{"compound": "orthorhombic nickel monosilicide", "space_group": "Pmmn, #59", "method": "DFT (PBEsol)", "logarithmically averaged phonon energy ħω_log [meV]": 21.2, "λ⟨ω²⟩ [meV²]": 166}
{"compound": "rhombohedral Ti₂NH", "space_group": "R3̄m, #166", "method": "DFT (PBEsol)", "logarithmically averaged phonon energy ħω_log [meV]": 34.8, "λ⟨ω²⟩ [meV²]": 696}